First-principles data

Calculations on the reaction O-H* + SiH2Me2 → O-SiHMe2* + H2 (first ligand exchange) on amorphous SiO2 with 4.1 OH per nm² (1.45 nm² cell) with r²SCAN+rVV10 (remark: one patch of a glass that a learned potential made) yield a lower limit on ν_i of the TS imaginary mode of 695 cm^-1. With r²SCAN+rVV10, we obtain for the etch step (*Si)2SiCl2 + H2O(g) → (*Si)SiCl2(OH) + *SiH (H2O breaking the Si-Si back bond; once the site has reacted with 1 Cl2) on Si(100)-(2×1), with one Cl on each dimer atom (1.18 nm² cell) (remark: includes the strain of a crowded layer; so low a frequency is only rough) a lower limit on the imaginary-mode frequency ν_i at the saddle point of 77 cm^-1.